{"formula": "BaLa2Rh9", "sg": "R-3m", "xc": "DFT-r2SCAN", "states at the Fermi level per eV per atom of its element (Ba 5d)": 0.30, "states at the Fermi level per eV per atom of its element (La 5d)": 0.22, "states at the Fermi level per eV per atom of its element (La 4f)": 0.045, "states at the Fermi level per eV per atom of its element (Rh 4d)": 1.09}
{"formula": "Ba4Pd3", "sg": "R-3m", "xc": "DFT-r2SCAN", "mean Bader charge (Ba) [e]": 1.08, "mean Bader charge (Pd) [e]": -1.44}
{"formula": "ITeV", "sg": "P2_1/m", "xc": "r2SCAN+rVV10", "energy above hull [meV/atom]": 58, "cohesive energy [eV/atom]": 3.61, "density [g/cm³]": 5.81, "formation energy with spin-orbit coupling [eV/atom]": -0.630}
{"formula": "Nb7Ta2Ti3", "sg": "Immm", "xc": "DFT-r2SCAN", "elastic constant (C44) [GPa]": 43.0, "elastic constant (C55) [GPa]": 18.6, "elastic constant (C66) [GPa]": 46.9}